Calculated properties

Crystal, Symmetry, Functional, Crystallographic density Dx [g/cm^3], E_hull (compound itself excluded from the hull) [meV/atom], Energy of cohesion [eV atom⁻¹], N(EF) [per eV per atom]
GdNi2B2, C2/c, r²SCAN, 8.06, -30, 5.69, 0.43